First-principles data

Q: What does rev-vdW-DF2 give for beta-O (under an applied pressure of 0.5 GPa) (remark: doubtful: the pseudopotential, basis or grid may have caused an error)?
A: The volume per atom is 16.6 Å^3/atom.

Task: estimate the PBEsol+D3(BJ) result for C14H18Ag2Cl4N2 [C2/m].
Answer: calculated minimum direct band gap 0.839 eV

Q: What does GGA-PBEsol give for MnCoPd2Ni2 [P2/m] (-0.75% uniaxial strain along [010])?
A: The calculated band gap is 0.00 eV.

Task: estimate the LDA result for cubic TaS₂ [Pa-3].
Answer: E_f -0.88 eV per atom
Measurements on TaS2 (hexagonal) find a formation enthalpy of -354 kJ/mol (298 K).

Task: estimate the r²SCAN result for monoclinic Ga₂SrBaF₁₀ [C2].
Answer: calculated minimum direct band gap 6.775 eV

Task: estimate the rVV10 result for tetragonal CuPtIr₂ [P4/mmm].
Answer: E_f 0.17 eV per atom

Q: What does GGA-PBEsol give for orthorhombic Ni₇Pd₅ [Cmmm]?
A: The density of electronic states g(E) within roughly 0.4 eV on either side of the Fermi level is 1.488 states/eV per atom, the DOS spin polarization near E_F is -59.68 %, the isotropic shear modulus μ (Hill approximation) is 75.70 GPa, the VRH Young's modulus is 202.9 GPa, the maximum atom-resolved spin moment is 0.796 Bohr magnetons and the ν_VRH is 0.341.

Q: What does HSE06+D3 give for HfSn2SSe5 [P3m1] (+0.75% uniaxial strain along [1-100])?
A: The calculated band gap is 1.34 eV.

Task: estimate the rev-vdW-DF2 result for RePtS2Se2 [Pm].
Answer: density of electronic states g(E) within roughly 0.2 eV on either side of the Fermi level 0.568 states/eV per atom

Q: What does r²SCAN give for YLu2TaO7 [Cmcm] (+0.75% biaxial strain in the (001) plane)?
A: The volume per atom is 13.0 Å^3/atom.

Q: What does r2SCAN+rVV10 give for Hf2TaNbS8 [P3m1]?
A: The volume per atom is 20.9 Å^3/atom.

Task: estimate the B1WC result for orthorhombic Ga₃B₂As₅ [Imm2].
Answer: calculated band gap 1.35 eV